| compound | case | method | remark | result |
|---|---|---|---|---|
| amorphous ternary oxide containing gallium and zinc in a mole ratio of 1 to 1 | Zn atom (bonded to 4 O; 3.26 Å from the defect) at interstitial H (charge +1; as a hydroxyl; nearest metals Zn at 2.4 Å, Zn at 2.5 Å, Zn at 2.5 Å, Ga at 3.0 Å and Zn at 3.0 Å) | LAK on r2SCAN geometries | such values missed their lab check; a learned potential made the glass; the sign means little, as η is near 1 | quadrupole coupling C_Q of ⁶⁷Zn -29.7 MHz |
| Si(100)-(2×1):F with one F per dimer Si atom | one impact of a neutral 75 eV Ar atom, incidence angle 0° from the normal, aiming point displaced 0.1 Å from the centre of the widest gap between the outermost atoms, closest approach of the incident line 1.89 Å to Si 1.2 Å down and 0.15 Å to Si 2.5 Å down from the top, substrate temperature 0 K, depths taken below the uppermost host atom, with negative values above it | r2SCAN molecular dynamics | one trajectory, not a mean | distance from the projectile to its nearest atom (at 0.7 fs) 3.28 Å; distance from the projectile to its nearest atom (at 4.1 fs) 2.96 Å; distance from the projectile to its nearest atom (at 7.5 fs) 2.76 Å; distance from the projectile to its nearest atom (at 10.9 fs) 2.70 Å; distance from the projectile to its nearest atom (at 14.4 fs) 2.75 Å; distance from the projectile to its nearest atom (at 17.8 fs) 2.33 Å |